Simulation summary

PBE0-D3(BJ)//ωB97X-D3(BJ) gives the process MnO3(g) + e⁻ → MnO2(g) + O⁺(g) + 2e⁻ (remark: not checked against measurements; the double hybrid and the other functionals disagree) a thermochemical onset at 0 K of 17.32 eV.
B2GP-PLYP-D3(BJ)//ωB97X-D3(BJ) predicts that the gas-phase dissociative electron attachment e⁻ + FCN → CN + F⁻ (parent molecule: cyanogen fluoride) (remark: not checked against measurements) has a thermochemical onset at 0 K of 2.00 eV.
ωB97M-V//ωB97X-D3(BJ) predicts that the gas-phase ion-pair formation e⁻ + NbO(OMe) → NbO⁺ + OCH3⁻ + e⁻ (remark: not checked against measurements) has a thermochemical onset at 0 K of 9.68 eV.
PBE0-D3(BJ)//ωB97X-D3(BJ) gives the gas-phase ion-pair formation e⁻ + C3H6 → C2H3⁺ + CH3⁻ + e⁻ (parent molecule: propene) (remark: not checked against measurements) a thermochemical onset at 0 K of 13.01 eV.
CCSD(T)//ωB97X-D3(BJ) gives the gas-phase dissociative ionization e⁻ + WO(OMe)2 → WO(OMe) + OCH3⁺ (rearranged) + 2 e⁻ (remark: not checked against measurements) a thermochemical onset at 0 K of 12.12 eV.
ωB97M-V//ωB97X-D3(BJ) predicts that the gas-phase dissociative ionization e⁻ + Mo(NtBu)F → MoF + NtBu⁺ (rearranged) + 2 e⁻ (remark: not checked against measurements) has a thermochemical onset at 0 K of 10.67 eV.
CCSD(T)//ωB97X-D3(BJ) gives the gas-phase dissociative electron attachment e⁻ + VS → V⁻ + S (remark: not checked against measurements; some of this molecule's thresholds have a large triples correction) a thermochemical onset at 0 K of 3.97 eV.
B2GP-PLYP-D3(BJ)//ωB97X-D3(BJ) predicts that the Sr(O2CH) + rearranged O2CH⁺ + 2e⁻ channel in the electron ionization of gas-phase Sr(O2CH)2 (remark: not checked against measurements) has a thermochemical onset at 0 K of 13.13 eV.
PBE0-D3(BJ)//ωB97X-D3(BJ) gives the gas-phase dissociative electron attachment e⁻ + NOI → NO⁻ + I (remark: not checked against measurements) a thermochemical onset at 0 K of 0.54 eV.
B2GP-PLYP-D3(BJ)//ωB97X-D3(BJ) gives the reaction ZnCl(OSiH3)(g) + e⁻ → ZnCl⁺(g) + SiH3O(g) + 2e⁻ (remark: not checked against measurements) a thermochemical onset at 0 K of 13.36 eV.
r2SCAN-D4//ωB97X-D3(BJ) predicts that the gas-phase dissociative ionization e⁻ + RuHCl2 → RuCl2⁺ + H + 2 e⁻ (remark: not checked against measurements) has a thermochemical onset at 0 K of 11.88 eV.
r2SCAN-D4//ωB97X-D3(BJ) gives the gas-phase dissociative ionization e⁻ + IrBr3 → IrBr2⁺ + Br + 2 e⁻ (remark: not checked against measurements; a ground state's spin is unsure) a thermochemical onset at 0 K of 11.70 eV.